{"formula": "RbAgHfF6", "sg": "P312", "case": "on the lattice of KAgHfF6", "xc": "GGA-PBEsol", "remark": "without LO-TO splitting", "highest optical phonon frequency at Γ [1/cm]": 577}
{"formula": "As4BaMg4Sr", "sg": "C2/m", "xc": "r2SCAN meta-GGA", "K0 [GPa]": 51}
{"formula": "AuCl4K5", "sg": "C2/m", "xc": "GGA-PBEsol", "ΔEf [eV atom⁻¹]": -1.6}
{"formula": "V3W5", "sg": "Im-3m", "xc": "GGA-PBEsol", "near-Fermi-level density of states (DOS, window half-width ≈ 0.2 eV) [states/eV per atom]": 0.538, "modulus of rigidity (Hill average) [GPa]": 116.0, "E_Hill [GPa]": 305.8, "elastic stiffness constant C11 [GPa]": 473.0, "elastic stiffness constant C12 [GPa]": 185.2, "elastic stiffness constant C44 [GPa]": 100.3}